First-principles data

Experimentally, ZnSe (F-43m) has a band gap of 2.82 eV. With HSE06 hybrid DFT, we obtain for sphalerite zinc monoselenide a calculated energy band gap of 2.48 eV.
With r2SCAN meta-GGA, we obtain for intermetallic Ba₂Ni₂Cu [Cm] a formation energy of 0.00 eV/atom.
Calculations on Pb3CdP8N16 [Pm] (temperature: 300) with Boltzmann equation in PET-MAD, on a structure that the potential relaxed and DFT didn't yield a mean phonon thermal conductivity κph at 300 K from the Peierls-Boltzmann equation with a learned interatomic potential of 8.71 W/m-K, a κL along the highest-κL direction (BTE, MLIP, 300 K) of 11.51 W/m-K, a κL along the lowest-κ direction at 300 K (MLIP, BTE) of 6.41 W/m-K, a max/min LTC anisotropy at 300 K (MLIP-BTE) of 1.80, an isotopically pure mean κL at 300 K (MLIP, BTE) of 8.73 W/m-K and an avg. phonon linewidth/frequency (300 K, BTE, ML potential) of 1.17 %.
Experimentally, SnS2 (P-3m1) has a cohesive energy of 3.49 eV per atom (heats of formation). Experimentally, SnS2 (berndtite, P-3m1) has a density of 4.5 g/cm³ (synthetic). With r2SCAN+rVV10, we obtain for SnS2 [R-3m] a density of 4.38 g/cm3, a decomposition energy (negative if stable) of -86 meV/atom and an energy of cohesion of 3.73 eV/atom.